First-principles data

Q: What does RPBE//r2SCAN+rVV10 give for the etch step (*N)2(*NH)Ge(NH2) + HCl(g) → (*N)2(*NH)GeCl + NH3(g) (HCl replacing NH2; Ge in place of the reacting Si atom) on β-Si3N4(0001) with 6.0 NH2 and 6.0 NH per nm² (1.50 nm² cell) (remark: r2SCAN+rVV10 missed its lab check on barriers; a higher saddle may lie on the way; the saddle covers only a later part of the step; the saddle covers only part of the step)?
A: The energy barrier for the back reaction from the adsorbed product complex is 1.42 eV.

Q: What does HSE06-D3(BJ)//r2SCAN+rVV10 with a ωB97M-V cluster correction give for the etch step I(g) → I (on its neighbour Si and a further Si), with the surface's Si-Si parted (the first reaction of I• near the Si-Si back bond of (*Si)2(*SiH)SiI) on Si(100) 2×1 with both atoms of every dimer bearing one H (1.18 nm² cell) (remark: r2SCAN+rVV10 missed its lab check on barriers; a barrierless path may exist; a lower path may exist; another bond may react more easily; semilocal DFT tends to lower or remove radicals' barriers; the saddle may be that of another motion)?
A: The reverse reaction barrier is 0.22 eV.

Q: What does LC-ωPBE give for a near-interface Si dangling bond backed by three O at the nitrided SiO₂/Si₀.₇₅Ge₀.₂₅(110) interface, Si₀.₇₅Ge₀.₂₅(110) strained to Si (6.1 Å into the amorphous SiO2 from interface 1, total charge 0, reaction: Si• + H2O → Si-OH + H) (remark: one path at one site in one model; the bonds that change differ from those named; only one step of a longer route, starting from an intermediate; the products have a lower arrangement; not checked against measurements)?
A: The Ea,rev is 1.16 eV.

Q: What does RPBE give for a threefold-coordinated Ga with a dangling bond, bonded to two As and one O, near the interface of Al₂O₃ on the cation-terminated In₀.₅Ga₀.₅As(001) surface (0.5 Å into the In0.5Ga0.5As from interface 1, the upper cation-terminated (001) face of In0.5Ga0.5As against Al2O3, total charge 0, reaction: Ga-H + H2O → Ga-OH + H2) (remark: one path at one site in one model; the products have a lower arrangement; not checked against measurements)?
A: The Ea,rev is 1.11 eV and the ΔE_rxn is -0.02 eV.

Q: What does HSE06-D3(BJ)//r2SCAN+rVV10 give for the reaction ZrCl4 → ZrCl3* + Cl* (dissociative adsorption) on bare alpha-quartz SiO₂ (0001) with bridging-oxygen (siloxane) termination (1.44 nm² cell) (remark: r2SCAN+rVV10 missed its lab check on barriers; another bond may react more easily; may be largely strain)?
A: The Ea,rev is 0.02 eV.

Task: estimate the RPBE//r2SCAN+rVV10 result for the ligand transfer Cl* + Hhfac → hfac* + HCl, which hands hfac to a top Ga atom (originally bonded to 3 N and 2 Cl) on GaN(0001) with three Cl for every four top Ga atoms (1.05 nm² cell) (remark: r2SCAN+rVV10 missed its lab check on barriers; a higher saddle may lie on the way; a lower path may exist; other bonds change too; the polar slab has an unscreened field).
Answer: energy barrier of the back reaction from the adsorbed products 0.35 eV

Q: What does LC-ωPBE give for a Si dangling bond (backed by three Si) near the interface of SiO2 on Si(001) (model 3) (0.8 Å into the Si from interface 2, total charge 0, reaction: Si• + HF → Si-F + H) (remark: one path at one site in one model; the released atom ends up bonded, not free; the products have a lower arrangement; not checked against measurements)?
A: The Ea,rev is 1.51 eV and the ΔE_rxn is -0.21 eV.